First-principles data

[DFT-LDA] BaMgF₄ (Cmc2₁), (010) face, film thickness 21.9 Å: valence band maximum below the vacuum level = 8.2 eV
[HSE06 hybrid DFT] BaAu₂GeTe₄ (I222), (010) face, film thickness 7.9 Å: valence band maximum below the vacuum level = 6.0 eV
[r²SCAN+rVV10] scheelite-type LuPO₄, (001) face, film thickness 13.7 Å: valence band maximum below the vacuum level = 7.6 eV
[r2SCAN meta-GGA] orthorhombic TlO4Cl (Pnma), (001) surface, 11.2 Å film: valence band maximum below the vacuum level = 7.7 eV
[r²SCAN-L] Tl₅Br₄I (C2/m), (100) face, film thickness 13.5 Å: valence band maximum below the vacuum level = 5.5 eV
[DFT-LDA] In₂Ga₃P₄As (Cm), (010) face, film thickness 8.0 Å: valence band maximum below the vacuum level = 5.4 eV
[DFT (PBEsol)] CsTaSBr₄ (C2), (100) face, film thickness 11.3 Å: valence band maximum below the vacuum level = 6.6 eV
[DFT-LDA] Ag₂AlBO₄ (I4̄), (100) face, film thickness 12.0 Å: valence band maximum below the vacuum level = 5.8 eV